Computed values

| compound | symmetry | system | theory | remark | configurational energy relative to the ordered R-3m structure containing 25% unlike pairs [meV/atom] |
|---|---|---|---|---|---|
| TaNbCN | R-3m, #166 | R-3m order with 38% unlike pairs | LDA | doubtful: it includes the strain energy of another functional's geometry | -2.921 |